crystal	space group	case	method	remark	A_iso(¹⁷⁷Hf) [MHz]	dipolar ¹⁷⁷Hf hyperfine coupling constant T (A∥ = a_iso + 2T) [MHz]
monoclinic HfO2	-	(Nb_Hf + Ca_Hf) complex, charge 0, spin 1/2, about C1 symmetry, nucleus: Hf with 7 O at 2.04 to 2.22 Å, 2.21 Å from the atom with the most spin	PBEsol on HSE06 geometries	this charge is never the stable one; the isotropic part lacks core polarization	-12.2	-0.40
w-AlN	-	(Hf_Al + Be_Al) complex, charge -1, spin 1/2, about C1 symmetry, nucleus: Hf with 5 N at 2.00 to 2.74 Å, part of the defect and with the most spin	DD-PBE0 on HSE06 geometries	hardly checked against measurements for such a metal; the orbital term is left out, and may be large; the isotropic part lacks core polarization	91.0	19.6
HfZrO4	Pc	(La_Zr + La_Hf) complex, polar orthorhombic phase, Hf and Zr in alternate (001) planes, charge -1, spin 1/2, about C1 symmetry, nucleus: Hf with 7 O at 1.99 to 2.23 Å, 2.21 Å from the atom with the most spin	PBEsol on HSE06 geometries	this charge is never the stable one; the defect's images may have set the spin's place; the isotropic part lacks core polarization	-18.2	-0.45